Computed values

Cs3Sc2US6 (space group C2/m)
functional: r2SCAN+rVV10
minimum Sc–S interatomic distance: 2.64 Å
minimum U–S interatomic distance: 2.79 Å
minimum Cs–S interatomic distance: 3.37 Å

Cu<sub>2</sub>AuGeTe<sub>4</sub> (space group I-42m, #121)
functional: r2SCAN+rVV10
minimum Cu–Te interatomic distance: 2.54 Å
minimum Ge–Te interatomic distance: 2.63 Å
minimum Au–Te interatomic distance: 2.69 Å

Sr2ZnIn2 (space group C2/m)
functional: r2SCAN
minimum Zn–In interatomic distance: 2.77 Å
minimum Sr–In interatomic distance: 3.40 Å

MgAgZn2 (space group Pmmn)
functional: r2SCAN
closest Zn–Zn contact distance: 2.74 Å
minimum Ag–Zn interatomic distance: 2.75 Å
minimum Mg–Ag interatomic distance: 2.79 Å

Zr<sub>6</sub>SnC (space group R-3, #148)
functional: r2SCAN
minimum Zr–C interatomic distance: 2.27 Å
minimum Zr–Sn interatomic distance: 3.16 Å

PaTaVO<sub>6</sub> (space group P-31c, #163)
functional: r2SCAN+U
minimum Ta–O interatomic distance: 1.99 Å
minimum Pa–O interatomic distance: 2.19 Å
minimum V–O interatomic distance: 2.23 Å

Hf3TaMn8 (space group P1)
functional: r2SCAN
closest Mn–Mn contact distance: 2.48 Å
minimum Ta–Mn interatomic distance: 2.86 Å
minimum Hf–Mn interatomic distance: 2.88 Å

NbCo<sub>2</sub>Zn (space group Fm-3m, #225)
functional: r2SCAN
minimum Co–Zn interatomic distance: 2.57 Å
minimum Nb–Co interatomic distance: 2.57 Å